First-principles data

[r²SCAN+rVV10] CuCrTe4 [P2/m]: elastic constant C11 = 62.9 GPa, elastic constant C12 = 23.6 GPa, elastic constant C13 = 15.1 GPa, elastic constant C22 = 109 GPa, elastic constant C23 = 22.1 GPa, elastic constant C33 = 60.3 GPa